Computed values

LiThNS in R-3m; optB88-vdW; heat of formation: -1.99 eV/atom
SrAuAs in P63/mmc; r2SCAN (remark: without LO-TO splitting); highest-frequency Γ mode without LO–TO splitting: 157 cm-1
BaTe3 in Cmcm; PBEsol; bulk modulus B: 18 GPa
cubic GaN, biaxial ε_∥ = -1%, (110) plane; PBEsol on HSE06 bands + spin-orbit coupling; mean mobility of electrons over crystal directions at 300 K: 2063 cm2/V·s; electron mobility (strain-plane average, 300 K): 2030 cm2/V·s; μ_e,⊥(300 K) along the strain-plane normal: 2129 cm2/V·s; directionally averaged hole mobility at 300 K: 114.5 cm2/V·s; hole mobility at 300 K averaged over directions in the strained plane: 145.6 cm2/V·s; μ_h,⊥ (⊥ to strained plane, T = 300 K): 52.17 cm2/V·s [measured: unstrained GaN (zincblende, F-43m): hole mobility = 350 cm²/(V s); unstrained GaN (β, F-43m): electron mobility = 760 cm²/(V s) (300 K, Hall mobility, relatively pure samples)]